ThMn12-type Be₁₂Ti; DFT-r2SCAN; cell volume per atom: 8.6 Å³ per atom
V₅Al in C2/m, monoclinic; DFT-PBEsol (remark: without LO-TO splitting); highest phonon wavenumber at q = 0 (without LO–TO splitting): 356 cm-1
Sr₃CoPtO₆ in R3̄c, rhombohedral; PET-OMat-S (machine-learned potential); frequency of the lowest Γ-point optical mode (negative values denote imaginary frequencies): 107.1 cm-1
Cs₂NiCl₅ in P4/mmm, tetragonal; r²SCAN+rVV10; cell volume per atom: 31.0 Å³ per atom
FePd₇ in Fm3̄m, cubic; SevenNet-0 (machine-learned potential); compression modulus: 164 GPa
MoW₆ in C2/m, monoclinic; MACE-MPA-0 (machine-learned potential); cell volume per atom: 16.0 Å³ per atom
In₅MnPt₆ in Immm, orthorhombic; SevenNet-0 (machine-learned potential) (remark: doubtful: it relaxed to a cell whose proportions differ from the given one's by over 8%; without LO-TO splitting); highest phonon wavenumber at q = 0 (without LO–TO splitting): 162 cm-1
Pb₄CdSe₅ in I4/mmm, tetragonal; GFN1-xTB (tight binding); compression modulus: 72 GPa
MoVS4 in R3m; rev-vdW-DF2; E_form: -1.04 eV per atom
SrLa₂SnO₆ in R3, rhombohedral, R3 ordered phase, 62% dissimilar pairs; SevenNet-l3i5 (machine-learned potential) (remark: doubtful: a label or description may not fit the structure that was computed); energy relative to the R3 ordering with 71% unlike pairs: -5.802 meV atom⁻¹
NiPdSi2 in P4mm; DFT-PBEsol; cell volume per atom: 12.7 Å³ per atom
C₇H₄Br₂O in P2₁/m, monoclinic; r²SCAN+rVV10; orientationally averaged effective hole mass (harmonic average): 1.206 mₑ
GdSb2O4Cl in P4/mmm; MACE-MPA-0 (machine-learned potential); elastic stiffness constant C44: 15.20 GPa; VRH Poisson's ratio: 0.309; vL (polycrystal): 4.429 km s⁻¹; transverse elastic wave velocity in the polycrystal: 2.328 km s⁻¹; ΘD (elastic): 307.1 K
Ni₃PdInBi in P6̄m2, hexagonal; PET-OMat-S (machine-learned potential); frequency of the lowest Γ-point optical mode (negative values denote imaginary frequencies): -45.53 cm-1
yttrium ruthenate pyrochlore; MACE-MPA-0 (machine-learned potential); cell volume per atom: 12.3 Å³ per atom
C₈H₆N₂S₆ in P2₁/c, monoclinic, at 1.5 gigapascals; r²SCAN+D3(BJ); orientationally averaged effective hole mass (harmonic average): 0.928 mₑ
PtNi₃S₆ in R3, rhombohedral; DFT-r2SCAN; density: 6.040 g/cm3; average distance from each atom to its closest neighbor: 2.298 Å; a-axis lattice constant: 5.869 Å; c-axis lattice parameter: 15.58 Å; average S-site bond length (4 nearest neighbors): 2.330 Å
SnSe in Pm-3m; optPBE-vdW (remark: doubtful); ⟨vF⟩: 6.071 10⁵ m/s
NbW2Re4 in I4mm; DFT-r2SCAN; cell volume per atom: 15.6 Å³ per atom
Cs₄Au₂AsP in Amm2, orthorhombic; DFT-HSE06; computed Eg^dir: 1.508 eV; orientationally averaged effective hole mass (harmonic average): 0.909 mₑ
BaHfSe₃ in I4/mcm, tetragonal; DFT-HSE06; computed Eg^dir: 1.682 eV
NiAs-type BaO in P63/mmc, on the lattice of RaO; DFT-r2SCAN; absorption edge at α = 10 μm⁻¹: 4.026 eV; spectral reflectance at 589 nm: 13.01 %; optical constant n at 589 nm: 2.129; extinction coefficient at 589 nm: 0.000; optical constant n at 193 nm: 2.117; extinction coefficient at 193 nm: 1.392 [experiment: unstrained BaO (rock-salt, Fm-3m): refractive index 1.98 (at 589 nm)]
ZrTaSTe₃ in P3m1, trigonal, +3% isotropic strain within the (0001) plane; HSE06+D3(BJ); cell volume per atom: 25.2 Å³ per atom
GeClI in Pnma, orthorhombic; DFT (LDA); computed Eg^dir: 2.341 eV
In5P2Bi2Sb in C2, -1.5% biaxial strain in the (001) plane; PET-OMAD-S (machine-learned potential); strain energy Es: 3.223 meV atom⁻¹; mean in-plane stress σ∥ (positive = tensile): -1.066 GPa
In₃GaPAs₃ in Cm, monoclinic; HSEsol; computed band-gap energy: 0.54 eV
Ta₃VRh₂ in Fmm2, orthorhombic; DFT-PBEsol; frequency of the lowest Γ-point optical mode (negative values denote imaginary frequencies): 94.50 cm-1
VSeS in Pm, on the lattice of TaSeS; vdW-DF; magnetic moment per atom: 0.32 μB per atom
BiN₂F₅ in Immm, orthorhombic, -1.5% isotropic strain within the (100) plane; r²SCAN+D3(BJ); computed band-gap energy: 2.86 eV
PtTl₂F₆ in P3̄m1, trigonal; DFT-r2SCAN (remark: doubtful: two programs disagree under PBEsol); extinction coefficient at 193 nm: 0.922
MgPtO₃ in P6₃22, hexagonal; evGW0@r²SCAN; computed band-gap energy: 4.23 eV
LaNi₂O₄ in I4₁/a, tetragonal; DFT-r2SCAN; transverse elastic wave velocity in the polycrystal: 2.722 km s⁻¹; ΘD (elastic): 403.4 K